a Si vacancy near the interface of SiO2 on Si0.75Ge0.25(110) strained to Si, 4.7 Å into the Si0.75Ge0.25 from interface 1, at a site bonded to 1 Ge + 3 Si, Fermi level at the VBM of Si0.75Ge0.25, against Si
functional: r²SCAN
remark: one site in one model; not checked against measurements
formation energy of the defect with charge q = 0: 3.38 eV
formation energy of the defect with charge q = -1: 3.77 eV
formation energy of the defect with charge q = -2: 4.41 eV

RhCl2* on Al/Rh-terminated RhAl(110) precovered with 5.9 AlCl/nm², A = 1.01 nm²
functional: optB88-vdW//rev-vdW-DF2
remark: the same calculation in rev-vdW-DF2 missed its lab check on clean surfaces; the layer rearranges into a higher form than its reference, and a lower one may exist; an adsorbed state may be short-lived
energy of formation from Rh(s), HCl(g) and H2(g): 0.07 eV
shift in adsorption energy vs. the clean surface (positive if weaker): 1.84 eV

Cl_i in a-InGaZnO4 (quench rate 3 K/ps), at a site where it is a chloride anion at net charge -1, Cl bound to neighboring Ga at 2.41 Å and Zn at 2.42 Å, electron chemical potential at the CBM, μ_Cl = ½μ(Cl2)
functional: r²SCAN
remark: a learned potential made the glass; not checked against measurements; one site in one model; includes a lasting rearrangement of the glass
formation energy at charge -1: -1.05 eV

Si on C's site near the interface of nitrided SiO2 on the polar faces of 4H-SiC, 3.1 Å into the 4H-SiC from interface 2, the C face, (000-1), of 4H-SiC against nitrided SiO2, at a site bonded to 4 Si, Fermi level at the VBM of 4H-SiC, against Si and graphite
functional: r²SCAN
remark: one site in one model; not converged with the cell's size; not checked against measurements
formation energy of the defect with charge q = +1: 3.14 eV

CH3CH2CH2CH/Rh(100)
functional: rev-vdW-DF2
remark: this method missed its lab check
formation energy ΔEf with respect to gaseous CH4 and H2: 2.11 eV

an O vacancy near the interface of Al2O3/SiO2 on Si(001), 2.6 Å into the amorphous SiO2 from interface 4, the lower (001) face of Si against SiO2, at a site bonded to 2 Si, Fermi level at the VBM of Si, against O2 molecules
functional: HSE
remark: one site in one model; the defect moves or rebonds away from this site; not checked against measurements
formation energy of the defect with charge q = +2: 5.65 eV
formation energy of the defect with charge q = +1: 6.07 eV

Nb* on Si-terminated NbSi2(10-12) pre-covered with 15.6 Si nm⁻², A = 1.53 nm²
functional: RPBE//rev-vdW-DF2
remark: the same calculation in rev-vdW-DF2 missed its lab check on clean surfaces; the surface itself rearranges; the layer rearranges into a lower form than its reference; an adsorbed state may be short-lived; the layer has a lower arrangement that the search missed; the layer is metastable
E_f vs. bulk Nb: -1.00 eV
shift in adsorption energy vs. the clean surface (positive if weaker): -1.15 eV

O vacancy near the interface of a ZrO2 and SiO2 bilayer on Si(001), ZrO2 outermost, 3.7 Å into the amorphous ZrO2 from interface 3, the second interface of SiO2 with ZrO2, at a site bonded to 3 Zr, Fermi level at the VBM of Si, against O2 molecules
functional: HSE
remark: one site in one model; a lower structure may be missing; not checked against measurements
formation energy of the defect with charge q = +2: 4.90 eV

CHCHCHCC adsorbed on Al/Cu-terminated η2-CuAl(001) (axes b < c < a)
functional: optB88-vdW//rev-vdW-DF2
remark: the same calculation in rev-vdW-DF2 missed its lab check; the surface itself rearranges
formation energy ΔEf with respect to gaseous CH4 and H2: 6.66 eV

HCOO(ads) on Ir(111) with an initial acetylacetonate coverage of 1.9 per nm², 1.61 nm² cell, acac: acetylacetonate
functional: r²SCAN+rVV10//rev-vdW-DF2
remark: the same calculation in rev-vdW-DF2 missed its lab check on clean surfaces
energy of formation from H2O(g), CH4(g) and H2(g): 1.03 eV

CH3C(CH2)N adsorbate on NiAl(100), Al-terminated
functional: RPBE//rev-vdW-DF2
remark: the same calculation in rev-vdW-DF2 missed its lab check
energy of formation from CH4(g), NH3(g) and H2(g): 2.37 eV

interstitial Si near the interface of HfO2/SiO2 on Si(001), 2.2 Å into the amorphous SiO2 from interface 2, the first interface of SiO2 with HfO2, bonded to 4 O at charge +2, bonded to 2 O at charge 0, Fermi level at the VBM of Si, against Si
functional: HISS
remark: one site in one model; its depth differs with its charge; not checked against measurements
formation energy of the defect with charge q = +1: 1.75 eV